DFT results

1. bare W(110), MoOCl4 adsorbed on a full inhibitor layer of butanethiol (bound by BuSH → C4H9S* + ½ H2; 6.1 per nm²), less one molecule per cell,, 1.48 nm² cell: r2SCAN+rVV10 (remark: the reference layer relaxed to a lower form) shortest distance from the molecule's Mo to an inhibitor's S 2.47 Å, shortest distance from the molecule's Cl to the surface's W 2.39 Å, shortest distance from the molecule's O to the surface's W 2.02 Å, height of the precursor's Mo above the undisturbed layer's top heavy atom -4.4 Å, net Bader charge of the adsorbed molecule -2.08 e